DFT results

[r²SCAN] Sr3Ag2Sn3 (space group Cmcm): mean interband ε″ (800–2500 nm) = 16